{"formula": "Sc₆TiIn", "sg": "P6̄m2", "xc": "PBE", "calculated density [g/cc]": 3.89, "energy above the lowest-energy combination of other phases [meV/atom]": 75, "crystal binding energy relative to isolated atoms [eV/atom]": 4.12, "total DOS at the Fermi energy [per eV per atom]": 1.89}
{"formula": "GdTiMoN₄", "sg": "C2/m", "xc": "r²SCAN", "calculated density [g/cc]": 7.50, "energy above the lowest-energy combination of other phases [meV/atom]": 68, "crystal binding energy relative to isolated atoms [eV/atom]": 6.04, "total DOS at the Fermi energy [per eV per atom]": 0.25}
{"formula": "KTlAlF₅", "sg": "Amm2", "xc": "r²SCAN", "calculated density [g/cc]": 4.46, "crystal binding energy relative to isolated atoms [eV/atom]": 4.54}
{"formula": "Gd2CBr2", "sg": "R-3m", "xc": "r2SCAN+rVV10", "calculated density [g/cc]": 6.64, "energy above the lowest-energy combination of other phases [meV/atom]": 14, "crystal binding energy relative to isolated atoms [eV/atom]": 5.31}
{"formula": "BeNiAlN₂", "sg": "R3m", "xc": "PBE", "calculated density [g/cc]": 4.11, "energy above the lowest-energy combination of other phases [meV/atom]": 244, "crystal binding energy relative to isolated atoms [eV/atom]": 5.15, "total DOS at the Fermi energy [per eV per atom]": 0.62}
{"formula": "ordered Ba₀.₅SrCa₀.₅Cu", "sg": "R3m", "xc": "r²SCAN", "calculated density [g/cc]": 3.42, "crystal binding energy relative to isolated atoms [eV/atom]": 2.63}
{"formula": "KHPO₃F", "sg": "P2₁", "xc": "r2SCAN+rVV10", "calculated density [g/cc]": 2.45, "energy above the lowest-energy combination of other phases [meV/atom]": 15, "crystal binding energy relative to isolated atoms [eV/atom]": 4.62}
{"formula": "MnPd₂F₆", "sg": "R3", "xc": "r2SCAN+U", "calculated density [g/cc]": 4.74, "energy above the lowest-energy combination of other phases [meV/atom]": 82}